## NaRhSe2 in P-3m1, no. 164
HSE results
calculated band gap: 1.62 eV

## RbBiIn2Cl6 in R3, no. 146
GGA-PBEsol results
elastic constant C13: 11.94 GPa
elastic constant C33: 12.35 GPa
elastic constant C44: 4.67 GPa
Poisson's ratio (Hill average): 0.424
longitudinal speed of sound in a polycrystal: 2.195 km/s
transverse speed of sound in a polycrystal: 0.798 km/s

## CdHg2Zn2Se5 in I-4m2, no. 119
Stillinger-Weber (force field) results
shear modulus (Hill average): 24.21 GPa
Young's modulus (Hill average): 63.67 GPa
elastic constant C11: 98.62 GPa
elastic constant C12: 33.86 GPa
elastic constant C13: 42.84 GPa
elastic constant C33: 80.92 GPa

## CaLaNiCu in Amm2, no. 38, -4.5% [001] uniaxial strain, lateral dimensions fixed
PET-OMAD-S (machine-learned potential) results
remark: doubtful: it relaxed to a cell whose proportions differ from the given one's by over 8%
lowest optical phonon at the zone centre (negative if imaginary): 95.37 cm⁻¹

## MgScPdSn in F-43m
PET-OMAD-S (machine-learned potential) results
remark: without LO-TO splitting
highest zone-center phonon frequency: 237 cm-1

## SrAsH in P21/m, no. 11, (010)-plane biaxial strain: +0.8%
GGA-PBEsol results
volume: 21.7 Å³/atom

## ordered Sc0.8Ga0.2N in I4/m, no. 87
r²SCAN+rVV10 results
formation energy: -1.82 eV/atom

## SrZn4 in I4/mmm, no. 139
WC results
density of states within about 0.2 eV of the Fermi level: 0.363 states/eV per atom